Calculated properties

r2SCAN meta-GGA gives Ti2OF4 in Immm a formation energy per atom of -3.49 eV per atom.